DFT results

Task: estimate the DFT-PBEsol result for the band of the Si-H stretch of SiH bonded to three Si (3 modes per cell) at the reacting site before the step SiH2Cl* → SiH* + HCl(g) (at two bonded surface atoms (Si-SiH2Cl and Si-H)) on otherwise H-covered Si(110) (1.3 nm² cell).
Answer: harmonic vibrational frequency (intensity-weighted average) 2077 cm⁻¹

Task: estimate the r²SCAN+rVV10 result for the band of the O-H stretch of weakly hydrogen-bonded OH bonded to Si (4 modes per cell) at the reacting site before the step O-H* + MoOCl4 → O-MoOCl3* + HCl on OH-terminated α-cristobalite SiO2(101) with 4.9 single Si-OH groups per nm² (simulation cell of 1.6 nm²) (remark: such values missed their lab check in r2SCAN+rVV10).
Answer: harmonic vibrational frequency (intensity-weighted average) 3696 cm⁻¹ and harmonic vibrational frequency upon H-to-D isotopic substitution 2692 cm⁻¹